DFT results

[r2SCAN meta-GGA] Sr(N3)2 in Fddd: root-mean-square displacement of Sr along one axis at 298 K = 0.102 Å, root-mean-square displacement of N along one axis at 298 K = 0.133 Å
[r²SCAN+U] CoNiY2O6 in P21/c: root-mean-square displacement of Y along one axis at 298 K = 0.066 Å, root-mean-square displacement of Ni along one axis at 298 K = 0.061 Å, root-mean-square displacement of Co along one axis at 298 K = 0.054 Å, root-mean-square displacement of O along one axis at 298 K = 0.074 Å
[r2SCAN meta-GGA] Al2ZnS4 in I-4: root-mean-square displacement of Zn along one axis at 298 K = 0.105 Å, root-mean-square displacement of Al along one axis at 298 K = 0.092 Å, root-mean-square displacement of S along one axis at 298 K = 0.095 Å
[r²SCAN+U] Fe4YLa3O12 in Pm: root-mean-square displacement of La along one axis at 298 K = 0.071 Å, root-mean-square displacement of Y along one axis at 298 K = 0.075 Å, root-mean-square displacement of Fe along one axis at 298 K = 0.063 Å, root-mean-square displacement of O along one axis at 298 K = 0.081 Å